Simulation summary

Mg2CdN2 (I4/mmm), (110) surface, 8.8 Å film by vdW-DF3-opt1 => electron affinity (EA) 3.99 eV
V₃InC₂ (P6₃/mmc, #194), neutral In antisite on the vanadium site (In_V) (3-fold site), simulation box of 48 atoms by r2SCAN+SOC => density of states N(E) averaged over approximately EF ± 0.4 eV 0.577 states/eV per atom
B2 ruthenium aluminide, Gd-on-Ru substitution (Gd_Ru), 25% Gd-doped by hybrid DFT (HSE06) => density of states N(E) averaged over approximately EF ± 0.4 eV 0.356 states/eV per atom, electron spin polarization in an energy window around EF 6.73 %, total magnetization of the cell 7.357 μB, largest local spin magnetic moment μ_spin 7.113 μB
Bi₄SiGeO₁₀ (Cm, #8) by WC (remark: doubtful: it includes the strain energy of another functional's geometry) => mixing enthalpy with respect to Cmc21 Bi₂SiO₅ and Cmc21 Bi₂GeO₅ 4.121 meV/atom
Zr₂PdSe₆(001) (C2/m, #12), film thickness 10.1 Å by WC => density of states N(E) averaged over approximately EF ± 0.2 eV 0.657 states/eV per atom
CuAl2-type iron digermanide, Mn-on-Fe substitution (Mn_Fe), 1 of 8 replaced by DFT (r2SCAN) => density of states N(E) averaged over approximately EF ± 0.4 eV 0.398 states/eV per atom, electron spin polarization in an energy window around EF -2.70 %, total magnetization of the cell 13.97 μB, largest local spin magnetic moment μ_spin 2.486 μB
quaternary Heusler CrFeCoGe(110), film thickness 4.0 Å by DFT (r2SCAN) (remark: doubtful: it includes the strain energy of another functional's geometry) => surface energy 2.26 J/m2
dizirconium carbide(11-20) (R-3m, #166), film thickness 6.6 Å by SevenNet-l3i5 (machine-learned potential) => surface energy 1.78 J/m2
CaPtP(11-20) (P6₃/mmc, #194), film thickness 6.0 Å by r2SCAN+SOC => density of states N(E) averaged over approximately EF ± 0.2 eV 1.013 states/eV per atom
RuRh (P-3m1, #164) by MACE-MPA-0 (machine-learned potential) => E_f 0.00 eV per atom
CsNa₂H₂F (Immm, #71), neutral missing H atom (v_H), simulation box of 30 atoms by DFT-PBEsol => theoretical largest energy gap near the Fermi level 1.715 eV, theoretical gap between the highest occupied and lowest unoccupied levels 0.449 eV
BaAu2 (I41/amd), (110) surface, 4.7 Å film by hybrid DFT (HSE06) (remark: doubtful: it includes the strain energy of another functional's geometry) => surface energy 0.46 J/m2
RaZnPF (P4/nmm), (101) surface, 7.6 Å film by DFT-PBEsol => electron affinity (EA) 2.98 eV
neptunium diboride (P6/mmm, #191), neutral missing Np atom (v_Np), simulation box of 24 atoms by DFT-PBEsol => avg. 1NN radial relaxation around the defect (+ outward, − inward) -0.032 Å, largest host-atom relaxation distance 0.037 Å
BaRhPtIn₂ (P4/nmm, #129), neutral missing Rh atom (v_Rh), 30-atom supercell, referenced to the pure elements by MACE-MPA-0 (machine-learned potential) => formation enthalpy 0.38 eV
Ca2Al2O5 (Ima2), Y substituting for Ca, 1 in 8 by hybrid DFT (HSE06) => length of lattice vector a 14.51 Å, lattice parameter b 5.369 Å, c 5.237 Å, average distance from the dopant site to its 7 nearest neighbors 2.361 Å, atomic volume change ΔΩ/Ω0 0.463 %
Hf₃Rh₂CuGaAl₂ (Cm, #8), Zn-on-Al substitution (Zn_Al), 1 of 6 replaced by r2SCAN+SOC (remark: doubtful: the average over energy may be far from the value at the Fermi level itself, and can even change the other way) => density of states N(E) averaged over approximately EF ± 0.4 eV 0.343 states/eV per atom
ScNi₂P₂ (I4/mmm, #139), neutral Sc antisite on the Ni site (Sc_Ni), simulation box of 25 atoms by DFT (r2SCAN) => density of states N(E) averaged over approximately EF ± 0.4 eV 0.377 states/eV per atom
Fe₂Al (I4₁/amd, #141) by hybrid DFT (HSE06) => total magnetic moment per atom 1.76 Bohr magnetons per atom
Cu₄ZnAl(010) (C2/m, #12), film thickness 5.2 Å by hybrid DFT (HSE06) (remark: doubtful: it includes the strain energy of another functional's geometry) => surface energy 1.44 J/m2
lithium indium sulfide(100) (Pna2₁, #33), film thickness 10.3 Å by optB88-vdW => ionisation energy 6.13 eV
Ru5Rh (P-6m2), (11-20) surface, 8.1 Å film by DFT (r2SCAN) => surface energy 3.51 J/m2
Au₃Cu₂In(010) (Cmmm, #65), film thickness 6.5 Å by r2SCAN+SOC => density of states N(E) averaged over approximately EF ± 0.2 eV 0.311 states/eV per atom
Ta₂CuAl₅ (P4/mmm, #123) by DFT-PBEsol => density of states N(E) averaged over approximately EF ± 0.4 eV 0.538 states/eV per atom
SrZnF4 (C2/c), K substituting for Sr, 1 in 4 by DFT-PBEsol => total magnetization of the cell 1 μB, largest local spin magnetic moment μ_spin 0.071 μB
double perovskite LiLa₂SbO₆(010), film thickness 8.6 Å by HSEsol+SOC => theoretical band gap 3.95 eV
Zr₄TiZn (Cmmm, #65) by hybrid DFT (HSE06) (remark: doubtful: it includes the strain energy of another functional's geometry) => E_f 0.02 eV per atom
HfNbAg (P4/nmm), (100) surface, 6.8 Å film by DFT-PBEsol => density of states N(E) averaged over approximately EF ± 0.2 eV 1.105 states/eV per atom
Ti₃Sn₁₂S₁₅P₂Se₁₃ (Cm, #8), dopants on mutually distant sites by SevenNet-l3i5+D3(BJ) (machine-learned potential) => E_int of the pair (< 0 for attraction) 0.048 eV
LaY₂Al₉ (C2/m, #12), neutral Y antisite on the Al site (Y_Al) (site 1 of 3), simulation box of 36 atoms by DFT-PBEsol => density of states N(E) averaged over approximately EF ± 0.4 eV 0.550 states/eV per atom
Pb₂As₃O₆Br (P2₁/m, #11), Te-on-Br substitution (Te_Br), 1 of 4 replaced by hybrid DFT (HSE06) => energy of substitution 2.47 eV
La4MnOS6 (P63mc), neutral S vacancy (5-fold site), 24-atom cell by DFT (r2SCAN) (remark: not the ground state; doubtful: the run may have ended in a false, metastable or unconverged electronic or spin state) => total magnetization of the cell 8 μB, largest local spin magnetic moment μ_spin 4.158 μB